Computed values

Task: estimate the r2SCAN result for the (11-20) surface of InScO3 (space group R3m) (3.4 Å film).
Answer: calculated band gap 2.60 eV

Q: What does HSE12+SOC give for the (110) surface of Ca<sub>2</sub>Ta<sub>2</sub>O<sub>7</sub> (calcium pyrotantalate) (space group C2/m, no. 12) (t<sub>film</sub> = 5.4 Å)?
A: The calculated band gap is 5.88 eV.

Task: estimate the MACE-MPA-0 (machine-learned potential) result for Cu<sub>2</sub>Pt<sub>3</sub>Ag<sub>4</sub> (space group Imm2, no. 44).
Answer: bulk modulus 129 GPa

Task: estimate the r²SCAN-L result for a neutral Sb vacancy in Sn2Sb2Se5 (space group P-3m1) (36-atom cell, from the pure elements) (remark: doubtful: it includes the strain energy of another functional's geometry).
Answer: defect formation energy 0.72 eV

Q: What does HISS give for the (100) surface of Fr<sub>2</sub>TaOCl<sub>5</sub> (space group I4mm, no. 107) (t<sub>film</sub> = 10.6 Å) (remark: doubtful: it includes the strain energy of another functional's geometry)?
A: The surface energy is 0.08 J/m².

Task: estimate the r²SCAN+rVV10 result for a nanosheet of WO<sub>2</sub>Cl<sub>2</sub> (tungsten(VI) dichloride dioxide) (space group Cc, no. 9) (1 ML).
Answer: electron affinity 5.85 eV

Task: estimate the MGGAC result for CaCoSb<sub>2</sub> (space group P4/nmm, no. 129).
Answer: density of states within about 0.2 eV of the Fermi level 0.524 states/eV per atom, spin polarisation near the Fermi level -17.06 % and largest spin moment on one atom 1.436 μB

Q: What does LDA (VWN) give for CaMgCu (space group P4/nmm, no. 129)?
A: The density of states within about 0.4 eV of the Fermi level is 0.588 states/eV per atom.